Calculated properties

| Crystal | Space group | System | Functional | Remark | Result |
|---|---|---|---|---|---|
| ordered CdS0.5Se0.5 | P4/mmm | - | PBEsol | doubtful | DOS within ~0.2 eV of EF 0.118 states/eV per atom |
| NaKTe | Pnma | (001)-oriented surface, thickness t = 14.1 Å | PBE | - | surface energy γ 0.3 J/m² |